a free-standing (101) film of 8 cation layers cut from tetragonal (P42/nmc) HfO2, indexed on a 3.6 × 3.6 × 5.2 Å cell, with 4 H2O taken up on each face per 45 Å² cell by r2SCAN on r2SCAN+rVV10 geometries (remark: not checked against measurements; it may have no barrier to the lower form; only metastable) -> excess energy over the bulk monoclinic (P21/c) polymorph and free H<sub>2</sub>O molecules at 0 K 92.2 meV per cation